First-principles data

According to r2SCAN-D4//rev-vdW-DF2, gaseous Hg2I4 in the saturated vapor over solid HgI2 (layered structure, space group I41/amd, 8 formula units per primitive cell) (remark: the same calculation in rev-vdW-DF2 missed its lab check on differences between like compounds; melting and decomposition are ignored) has a molar fraction at a saturation vapour pressure of 1 Torr of 0.00012. At the PBE0-D4//rev-vdW-DF2 level, gaseous CdC14H28N2S4 in the saturated vapor over solid Cd2(C7H14NS2)4 (C7H14NS2 has SMILES CC(C)N(C(=S)[S-])C(C)C) (molecular crystal, space group P21/c, Z = 2 in the primitive cell) (remark: the same calculation in rev-vdW-DF2 missed its lab check on differences between like compounds; melting and decomposition are ignored; this method overstates metal-organics' vapor pressures, on average over tenfold) shows a molar fraction at a saturation vapour pressure of 1 Torr of 1. At the PBE0-D4//rev-vdW-DF2 level, gaseous TiC10H24N2O4 in the saturated vapor over solid Ti2(dmae)4(C2H4O2)2 (C2H4O2 has SMILES [O-]CC[O-]) (molecular crystal, space group P-1, 1 formula unit per primitive cell) (remark: the same calculation in rev-vdW-DF2 missed its lab check on differences between like compounds; melting and decomposition are ignored; this method overstates metal-organics' vapor pressures, on average over tenfold) shows a molar fraction at a saturation vapour pressure of 1 Torr of 0.51. According to r2SCAN+rVV10//rev-vdW-DF2, gaseous GaC8H20NO in the saturated vapor over solid Ga2(C6H14NO)2(Me)4 (C6H14NO has SMILES CC(C)N([O-])C(C)C) (P-1 molecular crystal, 1 f.u. per primitive unit cell, hypothetical packing using the Al analogue as template) (remark: the same calculation in rev-vdW-DF2 missed its lab check on differences between like compounds; melting and decomposition are ignored) has a molar fraction at a saturation vapour pressure of 1 Torr of 0.029. According to r2SCAN-D4//rev-vdW-DF2, gaseous Ga2(C5H4N)2(Me)4 in the saturated vapor over solid Ga2(C5H4N)2(Me)4 (C5H4N has SMILES [c-]1ccccn1) (molecular crystal, C2/c, Z = 4 (primitive cell), ordered model of the disordered structure) (remark: the same calculation in rev-vdW-DF2 missed its lab check on differences between like compounds; melting and decomposition are ignored; this method overstates metal-organics' vapor pressures, on average over tenfold) has a molar fraction at a saturation vapour pressure of 1 Torr of 1. At the rev-vdW-DF2 level, gaseous PbC9H25NOSi2 in the saturated vapor over solid Pb2(hmds)2(OiPr)2 (molecular crystal, space group P-1, Z = 1 in the primitive cell) (remark: this method missed its lab check on differences between like compounds; melting and decomposition are ignored; this method overstates metal-organics' vapor pressures, on average over tenfold; this functional's sublimation energies depend on the pseudopotentials) shows a molar fraction at a saturation vapour pressure of 1 Torr of 0.13. At the rev-vdW-DF2 level, gaseous AgC10H17N2 in the saturated vapor over solid Ag4(C10H17N2)4 (C10H17N2 has SMILES CC1(C)CC2CC(C)(C)[N-]C2=N1) (molecular crystal, space group Fddd, 2 formula units per primitive cell, an ordered model of a disordered crystal) (remark: this method missed its lab check on differences between like compounds; melting and decomposition are ignored; this method overstates metal-organics' vapor pressures, on average over tenfold; this functional's sublimation energies depend on the pseudopotentials) shows a molar fraction at a saturation vapour pressure of 1 Torr of 6.8e-11. At the r2SCAN+rVV10//rev-vdW-DF2 level, gaseous GaC9F6H16NO2 in the saturated vapor over solid Ga2(C7H10F6NO2)2(Me)4 (C7H10F6NO2 has SMILES COCCNCC([O-])(C(F)(F)F)C(F)(F)F) (hypothetical P21/c molecular crystal with 2 formula units in the primitive cell, packing taken from the In analog) (remark: the same calculation in rev-vdW-DF2 missed its lab check on differences between like compounds; melting and decomposition are ignored; the molecule's bonds changed as the crystal relaxed, so its structure may be wrong; the molecule's bonding changes as it leaves the crystal) shows a molar fraction at a saturation vapour pressure of 1 Torr of 1. According to PBE0-D4//rev-vdW-DF2, gaseous AlC7H23N2Si2 in the saturated vapor over solid Al2(hmds)2(Me)2(NH2)2 (hypothetical P21/c molecular crystal with 2 formula units in the primitive cell, packing taken from the Ga analog) (remark: the same calculation in rev-vdW-DF2 missed its lab check on differences between like compounds; melting and decomposition are ignored; this method overstates metal-organics' vapor pressures, on average over tenfold; a very soft mode may overstate the entropy and pressure) has a molar fraction at a saturation vapour pressure of 1 Torr of 4.4e-08. According to r2SCAN-D4//rev-vdW-DF2, gaseous Hf2(C6H15NSi)2(NMe2)4 in the saturated vapor over solid Hf2(C6H15NSi)2(NMe2)4 (C6H15NSi has SMILES CC[Si]([N-2])(CC)CC) (hypothetical P21/c molecular crystal with 2 formula units in the primitive cell, packing taken from the Ti analog) (remark: the same calculation in rev-vdW-DF2 missed its lab check on differences between like compounds; melting and decomposition are ignored; this method overstates metal-organics' vapor pressures, on average over tenfold) has a molar fraction at a saturation vapour pressure of 1 Torr of 1. According to r2SCAN+rVV10//rev-vdW-DF2, gaseous Mn2(C4H14NSi2)4 in the saturated vapor over solid Mn2(C4H14NSi2)4 (C4H14NSi2 has SMILES C[SiH](C)[N-][SiH](C)C) (molecular crystal, space group P-1, Z = 1 in the primitive cell) (remark: the same calculation in rev-vdW-DF2 missed its lab check on differences between like compounds; melting and decomposition are ignored; the crystal's bond lengths may be wrong, to judge by measurements; a very soft mode may overstate the entropy and pressure) has a molar fraction at a saturation vapour pressure of 1 Torr of 0.88. At the rev-vdW-DF2 level, gaseous ZrC10H27N3Si in the saturated vapor over solid Zr2(C6H15NSi)2(NMe2)4 (C6H15NSi has SMILES CC(C)(C)[Si](C)(C)[N-2]) (molecular crystal, space group P21/c, Z = 2 in the primitive cell) (remark: this method missed its lab check on differences between like compounds; melting and decomposition are ignored; this method overstates metal-organics' vapor pressures, on average over tenfold; this functional's sublimation energies depend on the pseudopotentials) shows a molar fraction at a saturation vapour pressure of 1 Torr of 1.1e-21.